{"compound": "adjacent substitutional niobium (on the molybdenum site) and fluorine (on the sulfur site) in free-standing monolayer 2H-MoS2", "method": "dielectric-dependent range-separated hybrid r2SCAN", "remark": "a charge is only barely stable; such values missed their lab check", "trap level Et − Ev (1+/0) [eV]": 0.11, "trap depth Ec − Et (1+/0) [eV]": 2.64, "ε(+1/0) − E_vac [eV]": -6.54}
{"compound": "HfSiO4", "space_group": "I41/amd", "system": "Ta on Si's site", "method": "r2SCAN with HSE06 band edges", "remark": "spin-orbit coupling matters here, and is left out; less sure for a partly filled d or f shell; an unsure finite-size correction; the host's gap may be too narrow; this method missed its lab check", "trap level Et − Ev (2-/4-) [eV]": 6.32, "trap depth Ec − Et (2-/4-) [eV]": 0.92}
{"compound": "wurtzite AlN", "system": "Pt substituting for Al (Pt_{Al}), μ_tot(q = +1) = 2 μB, μ_tot(q = 0) = 3 μB", "method": "DD-r2SCAN", "trap level Et − Ev (1+/0) [eV]": 1.96, "trap depth Ec − Et (1+/0) [eV]": 4.69}
{"compound": "o-HfO2", "space_group": "Pca21, orthorhombic", "system": "In substituting for Hf (In_{Hf}), μ_tot(q = -1) = 0 μB, μ_tot(q = -2) = 1 μB", "method": "HISS", "remark": "one charge is never the lowest (negative U); the host itself traps this carrier about as well; this method missed its lab check", "trap level Et − Ev (1-/2-) [eV]": 6.90, "trap depth Ec − Et (1-/2-) [eV]": 0.07}
{"compound": "wurtzite ZnO", "space_group": "P63mc, hexagonal", "system": "Ru substituting for Zn (Ru_{Zn}), μ_tot(q = +1) = 5 μB, μ_tot(q = 0) = 4 μB", "method": "HISS", "remark": "this method missed its lab check", "trap level Et − Ev (1+/0) [eV]": 2.54, "trap depth Ec − Et (1+/0) [eV]": 0.92}
{"compound": "rhombohedral Sb2Te3", "system": "Ca substituting for Sb (Ca_{Sb})", "method": "r2SCAN+rVV10 with HSE06 band edges + a hydrogenic model with r2SCAN's band mass", "remark": "an unsure finite-size correction; spin-orbit coupling matters here, and is left out; this method missed its lab check", "trap level Et − Ev (0/1-) [eV]": 0.00, "trap depth Ec − Et (0/1-) [eV]": 0.43}
{"compound": "Ga3AlP4", "space_group": "P-43m", "system": "Mo on Ga's site, an ordered alloy", "method": "DD-RSH-CAM", "remark": "less sure for a partly filled d or f shell", "trap level Et − Ev (1+/0) [eV]": 1.18, "trap depth Ec − Et (1+/0) [eV]": 1.20, "trap level Et − Ev (0/1-) [eV]": 1.81, "trap depth Ec − Et (0/1-) [eV]": 0.57}
{"compound": "ordered Mg0.5Zn0.5Se", "space_group": "P-4m2, tetragonal", "system": "Sb substituting for Mg (Sb_{Mg}), ordered alloy", "method": "r2SCAN+rVV10 with HSE06 band edges", "remark": "a charge may not be stable; an unsure finite-size correction; the host's gap may be too narrow", "trap level Et − Ev (3+/2+) [eV]": 0.04, "trap depth Ec − Et (3+/2+) [eV]": 2.90}
{"compound": "hexagonal GaN", "system": "Li substituting for Ga adjacent to Mg substituting for Ga (Li_{Ga}–Mg_{Ga}), μ_tot(q = -1) = 2 μB, μ_tot(q = -2) = 1 μB", "method": "HSE", "remark": "the pair isn't bound at some charges", "trap level Et − Ev (1-/2-) [eV]": 0.99, "trap depth Ec − Et (1-/2-) [eV]": 2.22}
{"compound": "Aurivillius-phase SrBi2Ta2O9", "space_group": "Cmc21", "system": "Ce on Sr's site", "method": "G0W0@r2SCAN + r2SCAN relaxation energies", "remark": "less sure for a partly filled d or f shell; the host's gap is unsure; a doubtful quasiparticle; not converged with the cell's size; not checked against measurements", "trap level Et − Ev (2+/1+) [eV]": 1.89}
{"compound": "cobalt interstitial in amorphous Y2O3", "system": "average of the lowest-energy sites of the cells", "method": "r2SCAN+rVV10 on r2SCAN geometries", "remark": "not checked against measurements; a learned potential made the glass", "trap level Et − Ev (3+/2+) [eV]": 0.97, "trap level Et − Ev (2+/1+) [eV]": 1.98, "trap level Et − Ev (1+/0) [eV]": 3.19}
{"compound": "cubic Y2O3", "system": "F substituting for O adjacent to Zr substituting for Y (F_{O}–Zr_{Y}), most favourable atomic arrangement for each defect charge", "method": "r²SCAN", "remark": "not checked against measurements", "trap level Et − Ev (0/1-) [eV]": 4.49, "rate of change with pressure of ET − EV for the (0/-1) level [meV/GPa]": 18, "pressure coefficient of EC − ε(0/-1) [meV/GPa]": 9}
{"compound": "ordered ZnSe0.25S0.75", "space_group": "P-43m, cubic", "system": "Ir substituting for Zn (Ir_{Zn}), ordered alloy", "method": "r2SCAN with HSE06 band edges", "remark": "spin-orbit coupling matters here, and is left out; less sure for a partly filled d or f shell; a charge may not be stable; the host's gap may be too narrow", "trap level Et − Ev (1-/2-) [eV]": 2.85, "trap depth Ec − Et (1-/2-) [eV]": 0.19}
{"compound": "ordered Mg0.5Zn0.5O", "space_group": "Pmc21, orthorhombic", "system": "B substituting for O (B_{O}), ordered alloy, substitution at a 2a site surrounded by 2 magnesium and 2 zinc atoms, on average 1.98 Å away", "method": "HSE", "remark": "a charge may not be stable; the host's gap may be too narrow", "trap level Et − Ev (3+/2+) [eV]": 2.74, "trap depth Ec − Et (3+/2+) [eV]": 1.13, "trap level Et − Ev (2+/1+) [eV]": 2.83, "trap depth Ec − Et (2+/1+) [eV]": 1.04}
{"compound": "alpha-Ga2O3", "system": "Re substituting for Ga (Re_{Ga})", "method": "DD-RSH-CAM", "remark": "spin-orbit coupling matters here, and is left out; less sure for a partly filled d or f shell; the host's gap may be too wide", "trap level Et − Ev (4+/3+) [eV]": 1.87, "trap depth Ec − Et (4+/3+) [eV]": 4.03, "trap level Et − Ev (3+/2+) [eV]": 2.29, "trap depth Ec − Et (3+/2+) [eV]": 3.60, "trap level Et − Ev (2+/1+) [eV]": 2.78, "trap depth Ec − Et (2+/1+) [eV]": 3.11}
{"compound": "zinc-blende ZnS", "system": "S vacancy (V_{S}), μ_tot(q = +1) = 1 μB, μ_tot(q = 0) = 0 μB", "method": "HISS", "remark": "one charge is never the lowest (negative U); this method missed its lab check", "trap level Et − Ev (1+/0) [eV]": 1.70, "trap depth Ec − Et (1+/0) [eV]": 2.22}
{"compound": "N on O's site in amorphous In-Ga-Zn oxide (In:Ga:Zn = 1:1:4)", "system": "at an O site originally bonded to Ga at 1.83 Å, Zn at 1.98 Å, In at 2.05 Å", "method": "r²SCAN", "remark": "a learned potential made the glass; not checked against measurements, and a related check on crystals missed; one site in one model; includes a lasting rearrangement of the glass", "trap level Et − Ev (1+/1-) [eV]": 1.01}
{"compound": "calcium interstitial in amorphous Si2N2O", "system": "average of the lowest-energy sites of the cells", "method": "PBEsol on r2SCAN geometries", "remark": "not checked against measurements; a learned potential made the glass; the guest binds to a flaw of the glass in some cells; a charge between them is left out, as it didn't stay on the guest", "trap level Et − Ev (2+/0) [eV]": 1.23}
{"compound": "Ge dissolved interstitially in a-Si:H with 10% H", "system": "average of the lowest-energy sites of the cells", "method": "DD-PBE0 on r2SCAN geometries", "remark": "not checked against measurements; a learned potential made the glass; charge or spin leaves the guest in some cells; an electronic state is unsure; a charge between them is left out, as it didn't stay on the guest", "trap level Et − Ev (2+/0) [eV]": 0.32}
{"compound": "ordered In0.75Al0.25As", "space_group": "P-43m, cubic", "system": "Au substituting for In (Au_{In}), ordered alloy", "method": "HSE", "remark": "spin-orbit coupling matters here, and is left out; less sure for a partly filled d or f shell", "trap level Et − Ev (0/1-) [eV]": 0.55, "trap depth Ec − Et (0/1-) [eV]": 0.49}
{"compound": "zinc-blende Si0.5Ge0.5", "space_group": "F-43m, cubic", "system": "Ga substituting for Si adjacent to a H interstitial (Ga_{Si}–H_{i}), alloy with ordered site occupancy, spin-only moment 1 μ_B at charge state -1, 0 μ_B at charge state -2, higher-energy metastable configuration at charge state -1", "method": "DD-r2SCAN", "remark": "one charge is never the lowest (negative U); the pair isn't bound at some charges; depends on the cell's size", "trap level Et − Ev (1-/2-) [eV]": 0.46, "trap depth Ec − Et (1-/2-) [eV]": 0.64}
{"compound": "indium adatom on free-standing single-layer 1T-HfSe2", "method": "r2SCAN+rVV10", "remark": "a shallow level, mostly set by the cell's size; depends on the cell's size; such values missed their lab check", "trap level Et − Ev (1+/0) [eV]": 0.75, "trap depth Ec − Et (1+/0) [eV]": 0.20, "ε(+1/0) − E_vac [eV]": -5.15}
{"compound": "bixbyite In2O3", "system": "C substituting for O adjacent to a H interstitial (C_{O}–H_{i}), μ_tot(q = +2) = 1 μB, μ_tot(q = +1) = 0 μB", "method": "HSE", "remark": "it has rearranged away from the named sites; one charge is never the lowest (negative U)", "trap level Et − Ev (2+/1+) [eV]": 2.12, "trap depth Ec − Et (2+/1+) [eV]": 0.49}
{"compound": "ZB GaAs", "system": "Rh substituting for Ga (Rh_{Ga}), most favourable atomic arrangement for each defect charge", "method": "HSE", "remark": "the spin is unsure", "trap level Et − Ev (1+/0) [eV]": 0.36, "rate of change with pressure of ET − EV for the (+1/0) level [meV/GPa]": 0, "pressure coefficient of EC − ε(+1/0) [meV/GPa]": 117}